DFT results

[r²SCAN] hexagonal ZnPdTm (space group P-62m) (remark: metallic, and in good metals electrons carry most of the heat): carrier thermal conductivity at 300 K according to the Wiedemann–Franz law = 14 W/m·K, bulk-to-shear modulus ratio = 3.89, longitudinal speed of sound = 3.70 km s⁻¹, shear-wave speed cs = 1.62 km s⁻¹, mean sound speed = 1.83 km s⁻¹, θ_Debye = 205 K, amorphous limit of the lattice thermal conductivity = 0.55 W/m·K
[r²SCAN] cubic InY3N (space group Pm-3m) (remark: metallic, and in good metals electrons carry most of the heat): carrier thermal conductivity at 300 K according to the Wiedemann–Franz law = 29 W/m·K, bulk-to-shear modulus ratio = 1.32, longitudinal speed of sound = 5.60 km s⁻¹, shear-wave speed cs = 3.44 km s⁻¹, mean sound speed = 3.79 km s⁻¹, θ_Debye = 402 K, amorphous limit of the lattice thermal conductivity = 0.88 W/m·K
[r²SCAN] ScNiPdIn (space group F-43m) (remark: metallic, and in good metals electrons carry most of the heat): carrier thermal conductivity at 300 K according to the Wiedemann–Franz law = 41 W/m·K, bulk-to-shear modulus ratio = 2.75, longitudinal speed of sound = 4.87 km s⁻¹, shear-wave speed cs = 2.41 km s⁻¹, mean sound speed = 2.71 km s⁻¹, θ_Debye = 317 K, amorphous limit of the lattice thermal conductivity = 0.84 W/m·K
[r²SCAN] tetragonal Cu4HfSc (space group P4/mmm) (remark: metallic, and in good metals electrons carry most of the heat): carrier thermal conductivity at 300 K according to the Wiedemann–Franz law = 26 W/m·K, bulk-to-shear modulus ratio = 2.46, longitudinal speed of sound = 4.73 km s⁻¹, shear-wave speed cs = 2.43 km s⁻¹, mean sound speed = 2.72 km s⁻¹, θ_Debye = 329 K, amorphous limit of the lattice thermal conductivity = 0.88 W/m·K